First-principles data

When Cs2KPdF6 in I4/mmm is calculated with HSE06 hybrid DFT, the maximum absolute site-projected moment within Pd spheres is 0.62 μB and the maximum absolute site-projected moment within F spheres is 0.12 μB.
When NaIn2CrF6 in Fm-3m is calculated with HSE06 hybrid DFT, the maximum absolute site-projected moment within Cr spheres is 2.44 μB.